Computed values

* BaCdPdSc [R3m, #160]: DFT-PBEsol (remark: without LO-TO splitting) highest phonon wavenumber at q = 0 (without LO–TO splitting) 218 cm⁻¹
* Ca2Cu2SiGe [P-6m2]: DFT-r2SCAN (remark: doubtful: it relaxed to a cell whose proportions differ from the given one's by over 8%; without LO-TO splitting) highest phonon wavenumber at q = 0 (without LO–TO splitting) 319 cm⁻¹
* CaSrF2 [R-3m]: DFT-HSE06 (remark: without LO-TO splitting) highest phonon wavenumber at q = 0 (without LO–TO splitting) 284 cm⁻¹
* MnZnSn [P4/nmm]: DFT-r2SCAN (remark: not the ground state; without LO-TO splitting) highest phonon wavenumber at q = 0 (without LO–TO splitting) 210 cm⁻¹
* TaTe4 (tantalum tetratelluride) [P4/mcc, #124], ε_[001] = -0.8%, uniaxial: DFT-PBEsol (remark: without LO-TO splitting) highest phonon wavenumber at q = 0 (without LO–TO splitting) 182 cm⁻¹
* BiIZn [Cmcm, #63]: rVV10 (remark: without LO-TO splitting) highest phonon wavenumber at q = 0 (without LO–TO splitting) 175 cm⁻¹
* Hg3MgNiRh [C2/m, #12]: DFT-r2SCAN (remark: without LO-TO splitting) highest phonon wavenumber at q = 0 (without LO–TO splitting) 299 cm⁻¹
* Cu2HgGeS2Te2 [C2], -1% biaxial strain in the (010) plane: DFT-r2SCAN (remark: without LO-TO splitting) highest phonon wavenumber at q = 0 (without LO–TO splitting) 339 cm⁻¹
* Pb2S3TeZn2 [R3m, #160]: DFT (LDA) (remark: without LO-TO splitting) highest phonon wavenumber at q = 0 (without LO–TO splitting) 318 cm⁻¹
* Nb3W2Al [P4/mmm]: DFT-PBEsol (remark: without LO-TO splitting) highest phonon wavenumber at q = 0 (without LO–TO splitting) 320 cm⁻¹
* CuK4O2STl [P4/mmm, #123]: DFT-r2SCAN (remark: without LO-TO splitting) highest phonon wavenumber at q = 0 (without LO–TO splitting) 620 cm⁻¹
* BaO4Sr [Cmmm, #65], (100) in-plane biaxial strain of +0.5%: DFT-r2SCAN (remark: without LO-TO splitting) highest phonon wavenumber at q = 0 (without LO–TO splitting) 923 cm⁻¹